r²SCAN run on trigonal Ce1 Ir2 P2 Th1 (space group P3̄m1) finished: mean Bader basin volume (Ce) = 18.7 Å³, mean Bader basin volume (Th) = 20.2 Å³, mean Bader basin volume (Ir) = 21.8 Å³, mean Bader basin volume (P) = 17.8 Å³
r²SCAN run on hexagonal B6 Nb2 Y1 (space group P6/mmm) finished: mean Bader basin volume (Y) = 11.6 Å³, mean Bader basin volume (Nb) = 12.4 Å³, mean Bader basin volume (B) = 8.9 Å³
r²SCAN+rVV10 run on Rb2TiSe3 (space group Cmcm) finished: mean Bader basin volume (Rb) = 29.1 Å³, mean Bader basin volume (Ti) = 10.5 Å³, mean Bader basin volume (Se) = 40.0 Å³
r²SCAN run on monoclinic Au1 Cu2 Pd2 (space group C2/m) finished: mean Bader basin volume (Pd) = 15.4 Å³, mean Bader basin volume (Cu) = 11.2 Å³, mean Bader basin volume (Au) = 17.6 Å³
r²SCAN+U run on Cs2CrP3O10 (space group P21/c) finished: mean Bader basin volume (Cs) = 37.4 Å³, mean Bader basin volume (Cr) = 7.7 Å³, mean Bader basin volume (P) = 2.9 Å³, mean Bader basin volume (O) = 16.6 Å³
r²SCAN run on rhombohedral Ba1 Ca6 O17 P4 (space group R3̄m) finished: mean Bader basin volume (Ba) = 24.1 Å³, mean Bader basin volume (Ca) = 11.7 Å³, mean Bader basin volume (P) = 2.8 Å³, mean Bader basin volume (O) = 15.2 Å³
r²SCAN+rVV10 run on triclinic C₁₅H₁₃ClN₂O₂S (space group P1̄) finished: mean Bader basin volume (C) = 9.9 Å³, mean Bader basin volume (H) = 5.8 Å³, mean Bader basin volume (O) = 15.3 Å³, mean Bader basin volume (N) = 12.9 Å³, mean Bader basin volume (S) = 31.9 Å³, mean Bader basin volume (Cl) = 28.7 Å³
r²SCAN run on hexagonal C2 Sc1 W1 (space group P6₃/mmc) finished: mean Bader basin volume (Sc) = 8.7 Å³, mean Bader basin volume (W) = 11.8 Å³, mean Bader basin volume (C) = 11.9 Å³
r²SCAN run on monoclinic Ca6 H2 N3 (space group C2/m) finished: mean Bader basin volume (Ca) = 14.8 Å³, mean Bader basin volume (N) = 20.8 Å³, mean Bader basin volume (H) = 16.5 Å³
r²SCAN run on orthorhombic Ag3 Ge1 Sr4 (space group Pmm2) finished: mean Bader basin volume (Sr) = 23.2 Å³, mean Bader basin volume (Ag) = 39.1 Å³, mean Bader basin volume (Ge) = 39.5 Å³
r²SCAN run on tetragonal C1 Sc1 Sn1 Ti2 (space group P4/mmm) finished: mean Bader basin volume (Sc) = 10.7 Å³, mean Bader basin volume (Ti) = 11.8 Å³, mean Bader basin volume (Sn) = 32.2 Å³, mean Bader basin volume (C) = 15.1 Å³
r²SCAN run on triclinic Ca2 O7 S2 (space group P1̄) finished: mean Bader basin volume (Ca) = 12.4 Å³, mean Bader basin volume (S) = 7.9 Å³, mean Bader basin volume (O) = 14.7 Å³
r²SCAN+rVV10 run on rhombohedral Bi2 Hf1 In1 (space group R3̄m) finished: mean Bader basin volume (Hf) = 19.1 Å³, mean Bader basin volume (In) = 30.7 Å³, mean Bader basin volume (Bi) = 31.5 Å³
r²SCAN+rVV10 run on monoclinic S4 V1 Zr1 (space group C2/m) finished: mean Bader basin volume (Zr) = 12.0 Å³, mean Bader basin volume (V) = 9.1 Å³, mean Bader basin volume (S) = 25.2 Å³
r²SCAN run on tetragonal Ge2 Rh1 (space group I4/mcm) finished: mean Bader basin volume (Rh) = 16.3 Å³, mean Bader basin volume (Ge) = 15.4 Å³
r²SCAN run on tetragonal Au2 In1 Sr1 Zn1 (space group I4̄m2) finished: mean Bader basin volume (Sr) = 19.5 Å³, mean Bader basin volume (Au) = 28.8 Å³, mean Bader basin volume (Zn) = 17.1 Å³, mean Bader basin volume (In) = 21.4 Å³
r²SCAN run on tetragonal Co1 Rh5 (space group P4/mmm) finished: mean Bader basin volume (Co) = 10.3 Å³, mean Bader basin volume (Rh) = 14.0 Å³
r²SCAN run on Sc3Co2Ag (space group P4/mmm) finished: mean Bader basin volume (Sc) = 11.3 Å³, mean Bader basin volume (Co) = 21.4 Å³, mean Bader basin volume (Ag) = 25.7 Å³
r²SCAN run on orthorhombic In2 O6 W1 (space group P2₁2₁2₁) finished: mean Bader basin volume (In) = 11.7 Å³, mean Bader basin volume (W) = 8.5 Å³, mean Bader basin volume (O) = 13.2 Å³
r²SCAN+rVV10 run on orthorhombic Ba1 Ga1 K1 Te3 (space group Cmcm) finished: mean Bader basin volume (K) = 23.1 Å³, mean Bader basin volume (Ba) = 29.3 Å³, mean Bader basin volume (Ga) = 19.0 Å³, mean Bader basin volume (Te) = 52.5 Å³
r²SCAN run on IrNb4S8 (space group P63/mmc) finished: mean Bader basin volume (Ir) = 15.6 Å³, mean Bader basin volume (Nb) = 13.1 Å³, mean Bader basin volume (S) = 20.4 Å³
r²SCAN+U run on Li2VO2F2 (space group Cm) finished: mean Bader basin volume (Li) = 2.9 Å³, mean Bader basin volume (V) = 7.6 Å³, mean Bader basin volume (O) = 14.2 Å³, mean Bader basin volume (F) = 13.5 Å³
r²SCAN run on tetragonal As2 Sc1 Ti2 Zr1 (space group I4mm) finished: mean Bader basin volume (Sc) = 11.7 Å³, mean Bader basin volume (Zr) = 17.0 Å³, mean Bader basin volume (Ti) = 13.3 Å³, mean Bader basin volume (As) = 25.7 Å³
r²SCAN run on monoclinic C1 Cr2 Si2 Zr2 (space group C2/m) finished: mean Bader basin volume (Zr) = 13.8 Å³, mean Bader basin volume (Cr) = 11.3 Å³, mean Bader basin volume (Si) = 18.9 Å³, mean Bader basin volume (C) = 12.9 Å³